First-principles data

With r2SCAN+rVV10, we obtain for amorphous InGaZnO₄ with OH (rearranged, 5.2 HF adsorbed per nm²) (periodic surface cell, 1.16 nm² in area) (remark: a rebuilt layer, which a real surface needn't reach; from a provisional projection; one patch of a glass that a learned potential made) an ICOHP(H-O), mean for added H bonded to 1 O of -8.81 eV and an ICOBI bond index of the H–O bonds, averaged over added H with O coordination number 1 of 0.69.